With PBEsol, we obtain for Ti2BiScO6 [R3] an energy of formation of -2.66 eV/atom.

With SCAN, we obtain for Bi3FeAl2O9 [P4/mmm] (remark: doubtful: it includes the strain energy of another functional's geometry) an energy of formation of -1.85 eV/atom.

With PBE+U, we obtain for Mn4HfCa5O15 [R-3m] an energy of formation of -2.71 eV/atom.

With PW91, we obtain for MnNiGeSn [F-43m] (remark: doubtful: it includes the strain energy of another functional's geometry) an energy of formation of 0.30 eV/atom.

With r²SCAN, we obtain for GdLaO3 [P3m1] (remark: doubtful: it includes the strain energy of another functional's geometry) an energy of formation of -3.73 eV/atom.

With PBE, we obtain for Ca3BaO [Pm-3m] (remark: doubtful: it includes the strain energy of another functional's geometry) an energy of formation of -0.75 eV/atom.

With PBEsol, we obtain for Co3Zn2 [R-3m] (spins ferromagnetic) (remark: doubtful: it includes the strain energy of another functional's geometry) an energy of formation of 0.03 eV/atom.

Calculations on BiFeRu2 [Fm-3m] with SevenNet-l3i5 (machine-learned potential) yield an energy of formation of 0.34 eV/atom.

With r²SCAN+D3(BJ), we obtain for Sn5MgO6 [Pm] an energy of formation of -1.51 eV/atom.

Calculations on Al2SeS [R3m] with PBE+D3 yield an energy of formation of -0.83 eV/atom.

Calculations on RuHfN2 [P-3m1] with AM05 (remark: doubtful: it includes the strain energy of another functional's geometry) yield an energy of formation of -0.44 eV/atom.

Calculations on CdS [P63mc] with MACE-MPA-0 (machine-learned potential) yield an energy of formation of -0.65 eV/atom. Measurements on CdS (greenockite, P63mc) find a formation enthalpy of -161.9 kJ/mol (298.15 K).

Calculations on Al5SbAs4 [R3m] with revTPSS (remark: doubtful: it includes the strain energy of another functional's geometry) yield an energy of formation of -0.35 eV/atom.

With PBEsol, we obtain for SnAg2Br4Cl2 [I4/mmm] an energy of formation of -0.42 eV/atom.

Calculations on Zn2Ti3TaSi2 [Cmcm] with PET-MAD-S 1.6 (machine-learned potential) yield an energy of formation of -0.41 eV/atom.

Calculations on BiAuSSe [R3m] with PBE+D4 (remark: doubtful: it includes the strain energy of another functional's geometry) yield an energy of formation of -0.02 eV/atom.